Computed values

cubic ZrMoV4 in F-43m by PET-OMat-S (machine-learned potential) => bulk elastic modulus 153 GPa
cubic Pt3Si in Pm-3m by HISS (remark: without LO-TO splitting) => maximum zone-center phonon frequency (no LO-TO splitting) 208 cm⁻¹